Simulation summary

formula  symmetry  system  theory  result
Pb2InNbO6  Amm2  +2% biaxial strain in the (100) plane, other dimensions held  DFT-PBE  calculated band gap 2.47 eV
F7 Li2 Ni1 V1  Imma  -  PBE+U  net magnetic moment 0.00 μB per atom
Mo1 Ti1 V4  F-43m  ε_[001] = -1.6%, uniaxial  CHGNet 0.3.0 (machine-learned potential)  volume 14.4 Å³ per atom
Al3 As1 P2  C222  -  DFT-PBEsol  longest distance from Al to its first shell of neighbours 2.440 Å
C2 Nb1 Ta1  P4/mmm  -  DFT-PBE  volume 11.2 Å³ per atom
Ge3 O8 Si1  P2  ε_[100] = +4.5%, uniaxial  HSE06@PBE  calculated smallest direct gap 3.674 eV
Al1 As1 N1 Sb1  R3m  -  DFT-PBEsol  lowest optical phonon at the zone centre (negative if imaginary) -90.53 cm⁻¹
C1 Ge7 Pb2 Si6  P3m1  -  DFT-PBEsol  formation energy 0.32 eV per atom